Computed values

substitutional N at the O site in low-density amorphous InGaZnO<sub>4</sub> (ρ = 4.75 g/cm³), at an O site originally bonded to Ga at 1.83 Å, Ga at 1.85 Å, Zn at 1.90 Å
functional: r2SCAN
remark: a learned potential made the glass; not checked against measurements, and a related check on crystals missed; a single hole may be bound too weakly; one site in one model; in a larger cell the conduction band may take its electrons
acceptor level (-1/0) below E<sub>c</sub>: 0.07 eV
acceptor level (-1/0) above E<sub>v</sub>: 1.43 eV